r²SCAN+U predicts that ganomalite (Ca5Pb9MnSi9O33) has an effective mass of electrons in the (001) plane of 18 m₀ and a c-axis electron effective mass of 17 m₀.
r²SCAN+rVV10 predicts that KReO2F4 (space group P-421m, No. 113) has an effective mass of electrons in the (001) plane of 20 m₀.